1. the reaction MoOF4* → MoOF3* + F* on Mo(110) precovered with 7.1 CH3 per nm², 1.12 nm² cell: rev-vdW-DF2 (remark: this method missed its lab check on clean surfaces' barriers; the barrier may be too high, as the path starts above the reactants' lowest state; the layer rearranges into a higher form than its reference, and a lower one may exist; any barrier to entering the layer is left out) transition-state energy relative to the gas-phase reactant -1.38 eV
2. reaction Ru(CH3)Cp(CO)2* → Ru(CH2)Cp(CO)2* + H* on Ru(0001) precovered with 10.1 O per nm², periodic surface cell of 1.59 square nanometres: r2SCAN+rVV10//rev-vdW-DF2 (remark: the same calculation in rev-vdW-DF2 missed its lab check on clean surfaces' barriers; any barrier to entering the layer is left out) transition-state energy relative to the gas-phase reactant 0.01 eV